DFT-PBEsol predicts that HfV3O8 [Immm] (remark: doubtful: the cell and its end members may not have kept one structure) has a mixing enthalpy with respect to P42/mnm VO₂ and P42/mnm HfO₂ of 60.85 meV per atom.